DFT results

r2SCAN gives Ga2Hf2Ta in P4/mbm, #127 a size of the spin moment per tantalum atom with spin-orbit interaction included of 0.36 Bohr magnetons.
r2SCAN gives KLa2O6Os in P2_1/c, #14 a size of the spin moment per osmium atom with spin-orbit interaction included of 1.34 Bohr magnetons.
r2SCAN gives NiPd6Sb in C2/m, #12 a size of the spin moment per nickel atom with spin-orbit interaction included of 1.20 Bohr magnetons and a spin contribution to the total magnetic moment with SOC of 1.49 μB per formula unit.
r2SCAN predicts that AgLiNp2O2Te2 in P-4m2, #115 has a size of the spin moment per neptunium atom with spin-orbit interaction included of 3.22 Bohr magnetons.